DFT results

formula  space group  case  functional  result
Nb2W2S5Se3  Pm, #6  -  PBE+D3(BJ)  mean atomic volume 19 Å^3/atom
Cr3FeO6  R3  neutral Fe interstitial, 40-atom cell  PBE  net spin magnetisation per cell 5.995 Bohr magnetons; maximum atom-resolved spin moment 3.580 Bohr magnetons